Simulation summary

Cu(111) (clean surface), ordered monolayer of the sulfonic acid C4H10O3S (R-SO3H → RSO3* + ½ H2, R = butyl), 4.55 molecules per nm², 1 per cell by rev-vdW-DF2 => tail gauche bond count 0 per cell, ⟨N_bonds⟩ (molecule–surface) 2 per molecule, mean O_ads–Cu_surf bond length 2.00 angstrom
adsorbate-free α-Al2O3(0001), ordered monolayer of the phosphonic acid C18H39O3P (R-PO(OH)2 → RPO3H* + H*, R = octadecyl, H* on a surface anion), 3.41 molecules per nm², 2 per cell by rev-vdW-DF2 (remark: protons moved, so the layer isn't quite the equation's product; includes a rearrangement of the surface) => tail gauche bond count 0 per cell, ⟨N_bonds⟩ (molecule–surface) 2 per molecule, mean O_ads–Al_surf bond length 1.80 angstrom